Computed values

At the DFT-r2SCAN level, Ca$_3$La$_2$Ag$_4$ (space group P-3m1, No. 164) shows a plasma frequency of 2.94 eV, a square root of the mean-square Fermi velocity of 3.59 ×10⁵ m/s, a figure of merit ρ$_{0λ}$ of 22.1 ×10⁻¹⁶ Ω m², a minimum plasma energy ħω_p of 2.75 eV, a largest intraband plasma frequency of 3.04 eV and a ρλ along the most favorable axis of 21.0 ×10⁻¹⁶ Ω m².
At the DFT-r2SCAN level, Ir$_3$PtGe$_4$ (space group Pm, No. 6) shows a plasma frequency of 3.94 eV, a square root of the mean-square Fermi velocity of 5.54 ×10⁵ m/s, a figure of merit ρ$_{0λ}$ of 19.4 ×10⁻¹⁶ Ω m², a minimum plasma energy ħω_p of 2.27 eV, a largest intraband plasma frequency of 5.55 eV and a ρλ along the most favorable axis of 10.9 ×10⁻¹⁶ Ω m².
According to DFT-r2SCAN, Mg$_2$Ir$_{12}$P$_7$ (space group P-6, No. 174) has a plasma frequency of 1.96 eV, a square root of the mean-square Fermi velocity of 2.12 ×10⁵ m/s, a figure of merit ρ$_{0λ}$ of 31.3 ×10⁻¹⁶ Ω m², a minimum plasma energy ħω_p of 1.50 eV, a largest intraband plasma frequency of 2.65 eV and a ρλ along the most favorable axis of 18.2 ×10⁻¹⁶ Ω m².
At the DFT-r2SCAN level, Eu$_3$Al$_2$P$_4$ (space group C2/c, No. 15) shows a plasma frequency of 0.25 eV, a square root of the mean-square Fermi velocity of 1.25 ×10⁵ m/s, a minimum plasma energy ħω_p of 0.20 eV, a largest intraband plasma frequency of 0.29 eV, a ρλ along the most favorable axis of 810 ×10⁻¹⁶ Ω m² and a current spin polarization of 100 %.
According to DFT-r2SCAN, Ba$_4$Pt$_2$Au$_5$ (space group P2/m, No. 10) has a plasma frequency of 2.71 eV, a square root of the mean-square Fermi velocity of 5.76 ×10⁵ m/s, a figure of merit ρ$_{0λ}$ of 40.0 ×10⁻¹⁶ Ω m², a minimum plasma energy ħω_p of 2.27 eV, a largest intraband plasma frequency of 3.25 eV and a ρλ along the most favorable axis of 26.9 ×10⁻¹⁶ Ω m².
At the DFT-r2SCAN level, La$_6$IrGa$_2$ (space group Amm2, No. 38) shows a plasma frequency of 2.15 eV, a square root of the mean-square Fermi velocity of 2.63 ×10⁵ m/s, a figure of merit ρ$_{0λ}$ of 30.3 ×10⁻¹⁶ Ω m², a minimum plasma energy ħω_p of 1.89 eV, a largest intraband plasma frequency of 2.32 eV and a ρλ along the most favorable axis of 26.9 ×10⁻¹⁶ Ω m².
According to DFT-r2SCAN, Sr$_2$Pt$_2$Ga (space group Immm, No. 71) has a plasma frequency of 3.92 eV, a square root of the mean-square Fermi velocity of 5.95 ×10⁵ m/s, a figure of merit ρ$_{0λ}$ of 21.7 ×10⁻¹⁶ Ω m², a minimum plasma energy ħω_p of 2.01 eV, a largest intraband plasma frequency of 5.62 eV and a ρλ along the most favorable axis of 11.9 ×10⁻¹⁶ Ω m².
At the DFT-r2SCAN level, Y$_2$ScPd (space group P4/mmm, No. 123) shows a plasma frequency of 3.43 eV, a square root of the mean-square Fermi velocity of 3.89 ×10⁵ m/s, a figure of merit ρ$_{0λ}$ of 17.4 ×10⁻¹⁶ Ω m², a minimum plasma energy ħω_p of 2.78 eV, a largest intraband plasma frequency of 3.71 eV and a ρλ along the most favorable axis of 15.3 ×10⁻¹⁶ Ω m².